Calculated properties

Q: What does Tersoff (force field) give for ordered Ge0.75Si0.25 (space group P-3m1, trigonal) (remark: without LO-TO splitting)?
A: The top zone-centre optical mode is 429 cm⁻¹.